Simulation summary

At the HSE06 on r2SCAN geometries level, a Ga atom (bonded to 4 O; 3.23 Å from the defect) at interstitial H (charge -1; as a hydroxyl; nearest metals Zn at 2.4 Å, In at 2.6 Å, In at 3.0 Å, Ga at 3.2 Å and Ga at 3.2 Å) in amorphous InGaZnO4 of low density (5.24 g/cm³) (remark: such values missed their lab check; a learned potential made the glass; metals trap two of the electrons, and in HSE06 such forms are almost never as stable as charge +1; includes a lasting rearrangement of the glass) shows a ⁷¹Ga QCC (C_Q) of -22.6 MHz. At the HSE06 ΔSCF on r2SCAN+rVV10 geometries level, an F atom (bonded to Sn; one of 2 alike) of intact adsorbed SnF4 on hydroxylated α-cristobalite SiO2(101) (single silanols, 4.9 OH/nm²) (surface concentration Γ = 0.61 nm⁻²) (remark: its lab check passed, but had no case like this) shows a F 1s core ionization energy (relative to the vacuum level of the surface with no adsorbate, calibrated using one experimental peak) of 690.71 eV.